Calculated properties

crystal & symmetry & method & states at the Fermi level per eV per atom of its element (Rh 4d) & states at the Fermi level per eV per atom of its element (Cu 3d) & states at the Fermi level per eV per atom of its element (Zn 3d) \\
\hline
Rh4CuZn5 & P4/mmm & r2SCAN meta-GGA & 0.59 & 0.053 & 0.017 \\